Simulation summary

According to r2SCAN+rVV10, HgTeCl in C2/m has a hole effective mass along the b axis of 0.11 mₑ, a hole effective mass at 10 degrees from the direction perpendicular to the bc plane of 0.87 mₑ and a hole mass 10° off the c-axis of 4.6 mₑ.

At the r2SCAN+U+rVV10 level, K2MoI2Cl4 in C2/m shows an effective hole mass 23° away from the [101] direction of 1.9 mₑ, a hole effective mass along the b axis of 3.2 mₑ and an effective hole mass 13° away from the [10−1] direction of 10 mₑ.

At the r2SCAN+rVV10 level, BaSrCa2Sb2O in I4mm shows an effective hole mass parallel to the ab plane of 0.22 mₑ and an effective mass of holes in the c direction of 5.7 mₑ.

According to r2SCAN+rVV10, C12H16N2O4 in P2_1/c has a hole effective mass at 11 degrees from the crystallographic a direction of 2.8 mₑ, an effective hole mass along a direction tilted 11° from the normal to the a–b plane of 5.0 mₑ and a hole effective mass along the b axis of 7.0 mₑ.

According to r2SCAN+rVV10, Rb3Ca2NpS6 in C2/m has an effective mass of holes in the c direction of 3.5 mₑ, a mh* (⊥ bc plane) of 6.9 mₑ and a hole effective mass along the b axis of 19 mₑ.

According to r2SCAN+rVV10, GdI2Cl in C2/m has a hole effective mass along [101] of 0.64 mₑ, a hole effective mass along the b axis of 2.3 mₑ and an effective hole mass 3° away from the [10−1] direction of 2.9 mₑ.

According to r2SCAN+U, braunite (Mn7SiO12) has an effective hole mass parallel to the ab plane of 36 mₑ and an effective mass of holes in the c direction of 36 mₑ.

At the r2SCAN+rVV10 level, CdGa2Cl4 in Pbam shows a mh* along a of 0.84 mₑ, an effective mass of holes in the c direction of 0.96 mₑ and a hole effective mass along the b axis of 6.2 mₑ.